Simulation summary

Q: What does PET-OMat-S (machine-learned potential) give for LiSbTe2 in R-3m?
A: The formation enthalpy is -0.45 eV atom⁻¹.

Task: estimate the HSE06 result for 3R-MoS2 in R3m (+1.6% uniaxial strain along [11-20]).
Answer: calculated minimum direct band gap 2.166 eV

Task: estimate the vdW-DF-C09 result for Mg3Bi2 in P-3m1 (on the lattice of Mg3Sb2).
Answer: calculated band gap 0.00 eV
Measurements on Mg3Bi2 (amorphous) find a band gap of 0.15 eV (film).

Task: estimate the TPSS result for TiNb2CN2 in I4mm (+6.75% shear strain between [001] and [100]).
Answer: calculated band gap 0.00 eV

Q: What does PBE give for fluorite-type CoSi2 in Fm-3m (+3% shear strain between [001] and [110])?
A: The density of states within about 0.2 eV of the Fermi energy is 0.356 states/eV per atom, the mean Fermi speed is 7.200 10⁵ m/s, the E_strain is 3.434 meV per atom and the shear component of the stress tensor is 2.742 GPa.

Q: What does AM05 give for C2GeMn6Zn in P4/mmm?
A: The magnetization M is 0.76 μB per atom.

Task: estimate the PBE+D3 result for wurtzite cadmium selenide (-1.5% [0001] uniaxial strain) (remark: without LO-TO splitting).
Answer: highest optical phonon frequency at Γ 189 1/cm

Task: estimate the PBE0@PBE result for Al2LaO6Y in I-42m.
Answer: calculated band gap 6.15 eV

Q: What does GFN1-xTB (tight binding) give for Si in Ia-3?
A: The Voigt–Reuss–Hill shear modulus is 44.65 GPa, the VRH Young's modulus is 111.3 GPa, the relative energy (diamond lattice taken as zero) is 163.9 meV per atom, the ν (Hill average) is 0.246, the estimated Vickers hardness (empirical correlation) is 6.743 GPa and the speed of sound (longitudinal, polycrystalline) is 7.575 km s⁻¹.
When Si (Fd-3m) is measured, the shear modulus is 63.7 GPa (300 K) and the longitudinal speed of sound is 9 km/s (293 K). When Si (cubic, Fd-3m) is measured, the Knoop hardness is 1150 kgf/mm² (298 K). When Si (diamond cubic, Fd-3m) is measured, the Poisson's ratio is 0.28 (300 K, (100) orientation). When Si (phase not stated) is measured, the Young's modulus is 165 GPa (melt-infiltrated phase in composite matrix, nanoindentation).

Task: estimate the r2SCAN result for ordered Mg0.5Zn0.5Te in P-4m2.
Answer: V/N 31.1 Å3/atom

Task: estimate the PBEsol result for PbSe5Zn4 in I4/mmm (at 4 gigapascals).
Answer: density of states within about 0.2 eV of the Fermi energy 0.197 states/eV per atom

Q: What does EAM (force field) give for hcp Pd in P63/mmc?
A: The minimum optical phonon frequency ω_min at the Γ point (imaginary modes negative) is 80.28 1/cm.